First-principles data

Q: What does r²SCAN give for monoclinic Mg2PdGa2 intermetallic (C2/m)?
A: The colour CIELAB (L*) is 84, the colour CIELAB (a*) is 2, the colour CIELAB (b*) is 5 and the colour CIELAB (C*) is 5.

Task: estimate the r²SCAN result for monoclinic PdAu2Ga8 intermetallic (C2/m).
Answer: colour CIELAB (L*) 89, colour CIELAB (a*) 2, colour CIELAB (b*) 2 and colour CIELAB (C*) 3

Q: What does r²SCAN give for orthorhombic Ta3Mo intermetallic (Cmmm)?
A: The colour CIELAB (L*) is 75, the colour CIELAB (a*) is 3, the colour CIELAB (b*) is 0.00 and the colour CIELAB (C*) is 3.

Task: estimate the r²SCAN result for tetragonal ordered Sr0.5Ca2.5Cd2 (P4/mmm).
Answer: colour CIELAB (L*) 79, colour CIELAB (a*) 3, colour CIELAB (b*) 4 and colour CIELAB (C*) 5

Q: What does r²SCAN give for La8Ag2Sn (C2/m)?
A: The colour CIELAB (L*) is 84, the colour CIELAB (a*) is -1, the colour CIELAB (b*) is 6 and the colour CIELAB (C*) is 6.

Task: estimate the r²SCAN result for tetragonal calcium palladium zinc germanide (Ca2Pd3ZnGe4) (P-4m2).
Answer: colour CIELAB (L*) 82, colour CIELAB (a*) -1, colour CIELAB (b*) 22 and colour CIELAB (C*) 22

Q: What does r²SCAN give for Hf2AgN (Cmcm)?
A: The colour CIELAB (L*) is 79, the colour CIELAB (a*) is 1, the colour CIELAB (b*) is 6 and the colour CIELAB (C*) is 6.

Q: What does r²SCAN give for Sr5Pt2Ag (I4/mcm)?
A: The colour CIELAB (L*) is 78, the colour CIELAB (a*) is -4, the colour CIELAB (b*) is 14 and the colour CIELAB (C*) is 14.

Q: What does r²SCAN give for Ca2Cu3Si2 (C2/m)?
A: The colour CIELAB (L*) is 76, the colour CIELAB (a*) is 0.00, the colour CIELAB (b*) is 5 and the colour CIELAB (C*) is 5.

Q: What does r²SCAN give for orthorhombic yttrium platinum germanide (YPtGe2) (Immm)?
A: The colour CIELAB (L*) is 75, the colour CIELAB (a*) is 0.00, the colour CIELAB (b*) is 1 and the colour CIELAB (C*) is 1.

Q: What does r²SCAN give for tetragonal HfTaIr6 intermetallic (P4/mmm)?
A: The colour CIELAB (L*) is 77, the colour CIELAB (a*) is -1, the colour CIELAB (b*) is -6 and the colour CIELAB (C*) is 6.

Task: estimate the r²SCAN result for Co2MnAl (Fm-3m).
Answer: colour CIELAB (L*) 74, colour CIELAB (a*) 0.00, colour CIELAB (b*) -8 and colour CIELAB (C*) 8